First-principles data

MgPd6Al8 in R-3 by r²SCAN with the RPA's correction → average E_f of a set of vacancies after RPA correction 1.73 eV
PdCu2 intermetallic in P-3m1 by r²SCAN with the RPA's correction → average E_f of a set of vacancies after RPA correction 1.31 eV
manganese ruthenium silicide Mn2RuSi in I-4m2 by r²SCAN with the RPA's correction → average E_f of a set of vacancies after RPA correction 1.53 eV